Compound & Space group & Theory & Energy of mixing from Li2CdPd and Li2CdSn in the Fm-3m structure [meV/atom] \\
\hline
cubic Li$_8$Cd$_4$Sn$_3$Pd & Pm-3m, No. 221 & MACE-MPA-0 (machine-learned potential) & 5.000 \\